Simulation summary

With r2SCAN, we obtain for a (010)-oriented orthorhombic BeSiP2 surface [Pna21] a surface energy of 1.1 J/m².

Calculations on a (111)-oriented monoclinic Sr3Bi4O9 surface [Cc] with r2SCAN yield a surface energy of 0.5 J/m².

Calculations on a (10-14)-oriented trigonal Zr7B2N6 surface [P-3m1] with r2SCAN yield a surface energy of 1.9 J/m².

Calculations on a (01-12)-oriented rhombohedral Ag3Au3Ge4Si6P12 surface [R3m] with r2SCAN (remark: perhaps lowered by a distortion) yield a surface energy of 1.0 J/m².

With r2SCAN, we obtain for the (100) surface of Pb6ZrO8 [P21/c] a surface energy of 0.0 J/m².

With r2SCAN, we obtain for a (100)-oriented cubic Cs2MgSnCl6 surface [Fm-3m] a surface energy of 0.2 J/m².

Calculations on the (10-2) surface of NaSbP2S6 [P21] with r2SCAN yield a surface energy of 0.1 J/m².

Calculations on a (110)-oriented triclinic CsBr2Cl5 surface [P-1] with r2SCAN+rVV10 yield a surface energy of 0.2 J/m².

With r2SCAN+rVV10, we obtain for the (111) surface of vacancy-ordered double perovskite Cs2TeBr6 [Fm-3m] a surface energy of 0.1 J/m².

Calculations on a (111)-oriented tetragonal Ag3In8Ga surface [I4/mmm] with r2SCAN yield a surface energy of 0.6 J/m².

Calculations on a (01-11)-oriented trigonal Cu2AuVSe4 surface [P-3m1] with r2SCAN yield a surface energy of 0.3 J/m².

With r2SCAN, we obtain for a (111)-oriented orthorhombic Pb4Sn2Sb2O13 surface [C2221] (remark: may be polar) a surface energy of 1.1 J/m².

Calculations on a (201)-oriented tetragonal yttrium oxyfluoride surface with r2SCAN yield a surface energy of 1.0 J/m².

With r2SCAN+rVV10, we obtain for a (0001)-oriented rhombohedral Hf4AsN4Cl2 surface [R-3m] a surface energy of 0.1 J/m².

Calculations on the (11-20) surface of SnGeSeS [R3m] with r2SCAN+rVV10 yield a surface energy of 0.5 J/m².

With r2SCAN, we obtain for the (0001) surface of Ti4Ag9C3 [R-3m] a surface energy of 0.9 J/m².

With r2SCAN, we obtain for a (001)-oriented stannite Cu2HgSiTe4 surface a surface energy of 0.3 J/m².

With r2SCAN, we obtain for a (101)-oriented monoclinic ordered K0.875Na0.125NbO2F2 surface [Pm] a surface energy of 0.4 J/m².

With r2SCAN, we obtain for the (10-11) surface of NaLaFe6Pt2Sb24 [R-3] (no spin) (remark: may be polar) a surface energy of 0.9 J/m².

Calculations on a (021)-oriented orthorhombic ScGe3 surface [Cmcm] with r2SCAN yield a surface energy of 1.0 J/m².

With r2SCAN, we obtain for a (211)-oriented tetragonal V2MoSi surface [P42/mmc] a surface energy of 2.8 J/m².

With r2SCAN+D4, we obtain for a (011)-oriented orthorhombic SiOS surface [P212121] a surface energy of 1.2 J/m².

Calculations on the (010) surface of ZnGaAlGeN4 [Pc] with r2SCAN yield a surface energy of 1.9 J/m².

With r2SCAN+rVV10, we obtain for a (01-11)-oriented trigonal RhPt2 surface [P-3m1] a surface energy of 2.2 J/m².